| compound | functional | depth of the first electron [eV] | optical depth of the first electron [eV] | correlation energy U [eV] |
|---|---|---|---|---|
| four-coordinate vacancy with Sn and Ta neighbors in HfO₂ (Δμ(O) = −1 eV) | VASP (PBEsol, Makov-Payne) | 2.21 | 3.58 | -0.535 |